Calculated properties

## Fe2O(NO3)4 in Fdd2, (131) surface
r2SCAN+U+rVV10 results
remark: may be polar
γ_surf: 0.29 J/m^2

## In2SbTe in P4/mmm, no. 123, (110)-oriented surface
r2SCAN+rVV10 results
γ_surf: 0.42 J/m^2

## W2Mo2C3 in P6_3/mmc, no. 194, (20-21)-oriented surface
r2SCAN results
γ_surf: 3.31 J/m^2

## NaCaSiTe3 in C2/m, (110) surface
r2SCAN results
γ_surf: 0.32 J/m^2